First-principles data

Calculations on Zn$_2$V$_3$O$_8$ [P$\bar{1}$] with r²SCAN+U yield a separation of the two highest valence bands in the VBM spin channel of 0.05 eV.
With r²SCAN+U, we obtain for BiMnVO$_5$ [P$\bar{1}$] a separation of the two highest valence bands in the VBM spin channel of 0.20 eV.
With r²SCAN+U, we obtain for NaUIBr$_4$ [C2/m] a separation of the two highest valence bands in the VBM spin channel of 0.00 eV.
With r²SCAN, we obtain for Ba$_2$LuRuO$_6$ [Fm$\bar{3}$m] a separation of the two highest valence bands in the VBM spin channel of 0.23 eV.
Calculations on Tl2MgMnF6 [Fm-3m] with r²SCAN+U yield a separation of the two highest valence bands in the VBM spin channel of 0.01 eV.
With r²SCAN+rVV10, we obtain for Li3Pu2Br8 [P-1] a separation of the two highest valence bands in the VBM spin channel of 0.27 eV and an absolute VBM↑–VBM↓ separation of 2.81 eV.
With r²SCAN+U, we obtain for Cs$_4$MnF$_6$ [R$\bar{3}$c] a separation of the two highest valence bands in the VBM spin channel of 0.00 eV and an absolute VBM↑–VBM↓ separation of 2.45 eV.
With r²SCAN+U, we obtain for SrNi$_2$Sn$_2$O$_7$ [I4/mmm] a separation of the two highest valence bands in the VBM spin channel of 0.01 eV.
Calculations on Y$_2$In$_3$PuTe$_6$ [C2/m] with r²SCAN+rVV10 yield a separation of the two highest valence bands in the VBM spin channel of 0.52 eV.
Calculations on Nd$_3$FeGaSe$_7$ [P6$_3$] with r²SCAN yield a separation of the two highest valence bands in the VBM spin channel of 0.60 eV.
Calculations on UPb2K3S6 [C2/m, no. 12] with r²SCAN+rVV10 yield a separation of the two highest valence bands in the VBM spin channel of 0.06 eV and an absolute VBM↑–VBM↓ separation of 0.09 eV.
Calculations on Rb$_2$PuI$_4$Br$_2$ [C2/m] with r²SCAN+rVV10 yield a separation of the two highest valence bands in the VBM spin channel of 0.05 eV.